Calculated properties

Within LDA, Cu₅Pd₄(001) surface (Immm) (10.6-Å-thick slab) is found to have a work function of 5.34 eV.
The (010) surface of Cr4Ni (Fmmm) (7.7 Å film) was studied in HSE06, where its work function equals 4.78 eV.
RuNb₄Ta₅(110) surface (P4/mmm) (9.1-Å-thick slab) was studied in HSE06, where its work function equals 4.65 eV.
The (0001) surface of Co2Sn3 (P63/mmc) (18.9 Å film) was studied in r2SCAN, where its work function equals 4.31 eV.
Within r2SCAN, the (110) surface of TiIrCuAl (F-43m) (4.3 Å film) is found to have a work function of 4.35 eV.
Within HISS, TaTi(100) surface (Cmmm) (9.3-Å-thick slab) is found to have a work function of 4.92 eV.
Within r²SCAN+SOC, the (110) surface of Pd2AuBi (Fm-3m) (9.3 Å film) is found to have a work function of 4.61 eV.
Within PBEsol, InIrZrMg(110) surface (F4̄3m) (4.6-Å-thick slab) is found to have a work function of 3.85 eV.
GaRhCaSr(112̄0) surface (R3m) (6.4-Å-thick slab) was studied in HSE06, where its work function equals 3.02 eV.
Within HSE06, Ga₂Mg₆N(111) surface (Fm3̄m) (14.9-Å-thick slab) is found to have a work function of 3.91 eV.
An atomically thin sheet of TiZr₃Te₈ (R3̄m) (1L) was studied in LDA, where its work function equals 5.10 eV.
Within r2SCAN, a (001) film of Au2Cu3Al2 (about 13 Å thick (on the ordered crystal's own axes), with Si for the outermost Al) is found to have a work function of 5.17 eV.